Simulation summary

Formula	Space group	Functional	Volume [Å³ per atom]
YBiO2Se	Cmcm	MACE-MPA-0 (machine-learned potential)	18.6
Be3MgSe3Te	Pmm2, #25	LDA	19.7